InGa3P2As2 (space group Amm2), S substituting for As, 1 in 8 | PET-OMat-S (machine-learned potential) | energy of substitution -0.3 eV
Co6HfGe4 (space group P-6m2) | PET-OMat-S (machine-learned potential) | enthalpy of formation -0.3 eV/atom
Y2Rh3Si (space group P6_3/mmc), (10-10) facet, 4.7 Å film | optB88-vdW | density of states within about 0.2 eV of the Fermi energy 0.935 states/eV per atom
AgSbS2 (space group Pnma), P substituting for Sb, 1 in 8 | r2SCAN50+SOC | theoretical largest Eg near the Fermi energy 4.094 eV | theoretical energy of the lowest unoccupied state relative to the highest occupied state 4.094 eV [expt.: undoped AgSbS2 (phase not stated): band gap = 1.72 eV]
YPd5Si (space group P4/mmm), copper-for-palladium substitution (CuPd) (12-fold site), 1 in 20 | rMS-RPBEl | density of states within about 0.4 eV of the Fermi energy 0.175 states/eV per atom
In2Ga2S3Se3 (space group R3) | r2SCAN+D3(BJ) | theoretical energy of the lowest unoccupied state relative to the highest occupied state 0.095 eV
MgTeO4 (space group P2/c) | RS-DDH | theoretical bandgap energy 4.6 eV
Sr2Pd, slab cut parallel to the (001) plane, about 10 Å thick | PBEsol | electron work function 2.4 eV